Computed values

Compound & Space group & System & Theory & Remark & Result \\
\hline
Sn$_{3}$ZrSe$_{8}$ & P$\bar{3}$m1 & strained +2.25% in shear between [11$\bar{2}$0] and [0001] & SCAN+rVV10 & - & strain energy per atom 0.483 meV atom⁻¹; shear stress component 0.264 GPa \\
SnIn$_{2}$I$_{6}$ & R3 & - & B3PW91 & - & computed VBM–CBM gap 2.69 eV \\
Zn$_{4}$AuHf & P6/mmm & uniaxially strained by -1.6% along [0001] & TPSS & - & density of states within about 0.2 eV of the Fermi energy 0.351 states/eV per atom \\
Mg$_{3}$Cd$_{5}$Se$_{6}$Te$_{2}$ & R3m & - & PET-MAD-S 1.6 (machine-learned potential) & - & min. optical phonon freq. at Γ (imag. as negative) 17.84 cm⁻¹ \\
Cu$_{3}$Ni$_{2}$Pt & Amm2 & strained +3.38% in shear between [001] and [100] & TM & - & density of states within about 0.2 eV of the Fermi energy 0.718 states/eV per atom \\
Ga4AlN2As3 & R3m & +1% uniaxial strain along [1-100] & r²SCAN & - & a-axis length 3.694 angstrom; unit cell dimension c 45.48 angstrom; density ρ 5.216 g/cm3; average nearest-neighbor distance ⟨d$_{NN}$⟩ 2.169 angstrom; minimum distance from As to its nearest neighbors 2.342 angstrom; longest As–X distance (X = first-shell neighbor) 2.443 angstrom \\
C$_{6}$H$_{10}$O$_{6}$ & C2 & at 4 gigapascals & r2SCAN+D3(BJ) & - & m$_{h}$* (harmonic average over directions) 2.101 mₑ \\
AgPS$_{3}$ & Immm & - & GGA-PBEsol & doubtful: it relaxed to a cell whose proportions differ from the given one's by over 8% & m$_{e}$* 0.52 mₑ \\
krypton & R$\bar{3}$m & at 8 gigapascals & r2SCAN+D3(BJ) & - & mean atomic volume 28.5 Å^3/atom \\
Pd$_{3}$Co$_{5}$ & R3m & at 10 gigapascals & OFR2 & - & density of states within about 0.2 eV of the Fermi energy 0.975 states/eV per atom; spin polarisation of the electronic states near the Fermi level -66.14 %; maximum local spin moment 1.959 μB \\
Rh$_{3}$Pt$_{3}$Ti$_{2}$ & R$\bar{3}$m & - & r²SCAN & - & E$_{form}$ -0.85 eV/atom \\
In3AlGaP2As3 & Pm & -2.4% uniaxial strain along [001], other dimensions held & PET-OMAD-S (machine-learned potential) & - & strain energy per atom 5.512 meV atom⁻¹; σ$_{uniaxial}$ (tensile > 0) -2.989 GPa \\
AuAsSe & P2$_{1}$/m & at 6 gigapascals & HSE06 & doubtful & density of states within about 0.2 eV of the Fermi energy 0.278 states/eV per atom \\
ReRa$_{2}$AgO$_{6}$ & Fm$\bar{3}$m & - & PET-MAD-S 1.6 (machine-learned potential) & - & mean atomic volume 15.8 Å^3/atom \\
NiLi2Mn2O6 & R3 & - & r²SCAN & - & net magnetic moment μ 0.18 μB per atom \\
Ni$_{7}$LaO$_{12}$ & Im$\bar{3}$ & - & GGA-PBEsol & - & net magnetic moment μ 0.20 μB per atom \\